NaCu2O2 (Pnma)
functional: DFT (r2SCAN)
remark: with a gain too small to trust
spin rotation per unit length along the spiral propagation direction: 382 ° per nm
spin-spiral period: 9 Å
angle away from parallel or antiparallel alignment for the spiral's nearest rotating spins: 72 degrees